First-principles data

Crystal; Symmetry; Theory; Electron effective mass m* [m₀]
calcium gallium oxide Ca3Ga2O6; R-3c, #167; PBEsol; 0.47